Pt7NiZr (Fmm2)
functional: r²SCAN
V/N: 15 Å3/atom

Cr2MnZnF8 (C2/m), (100) surface, 3.4 Å film
functional: r²SCAN
remark: not the ground state
surface energy: 0.7 J m-2

In6ReSe7 (R3), close pair
functional: GGA-PBEsol
net spin magnetisation per cell: 4 μB
largest atomic spin magnetic moment: 1.504 μB

Zr2VN3 (Immm)
functional: GGA-PBEsol
ΔEf: -1.6 eV per atom

ZnCu2Zr (Fm-3m), neutral Cu monovacancy, 32-atom host supercell
functional: DFT-LDA
electronic density of states near the Fermi level (within about 0.4 eV): 0.448 states/eV per atom

MnSrBa2S4O2 (I4/mmm)
functional: vdW-DF
magnetic moment per atom: 0.1 Bohr magnetons per atom

PbIn2HgCl4 (C2/m), (010) face, 10.8-Å-thick slab
functional: GGA-PBEsol
surface energy: 0.2 J m-2

mazorite (Ba3P2O8), Sc substituting for Ba (6-fold site), 8.33% Sc doping
functional: GGA-PBEsol
remark: doubtful: the cells may differ in a second way, such as a distortion that only some of them made, so their differences needn't come from the stated change
largest atomic spin magnetic moment: 0.667 μB